Formula & Case & Method & Remark & Mixing energy relative to isostructural InGaSSe and InGaSTe sheets [meV/atom] \\
\hline
Ga3In3S3TeSe2 & 2D sheet & DFT-LDA & doubtful: it includes the strain energy of another functional's geometry & -3.194 \\